SrThV2O8 in I-4
functional: r2SCAN+U
net magnetic moment μ: 0.00 μB/atom

ErPdHg in P-62m
functional: r2SCAN meta-GGA
remark: 4f moments left out
net magnetic moment μ: 0.00 μB/atom

HgSn8 in No. 25
functional: r2SCAN+rVV10
net magnetic moment μ: 0.00 μB/atom

B4DyFe in No. 55
functional: r2SCAN meta-GGA
remark: 4f moments left out; the magnetic order is undecided
net magnetic moment μ: 0.00 μB/atom

Al2PbTe4 in No. 66
functional: r2SCAN+rVV10
net magnetic moment μ: 0.00 μB/atom

HoGaO3 in Pnma
functional: r2SCAN meta-GGA
remark: 4f moments left out
net magnetic moment μ: 0.00 μB/atom

B6Be4O12S in No. 161
functional: r2SCAN meta-GGA
net magnetic moment μ: 0.00 μB/atom

O3-sodium cobalt oxide
functional: r2SCAN+U
net magnetic moment μ: 0.00 μB/atom

Nb2PdTe6 in P-31m
functional: r2SCAN+rVV10
remark: the magnetic order is undecided
net magnetic moment μ: 0.14 μB/atom

Bi2Na4Sr in No. 166
functional: HSE06+D3
net magnetic moment μ: 0.00 μB/atom

BeSiY in No. 187
functional: r2SCAN meta-GGA
net magnetic moment μ: 0.00 μB/atom

Bi3NbO7 in No. 20
functional: r2SCANh
net magnetic moment μ: 0.00 μB/atom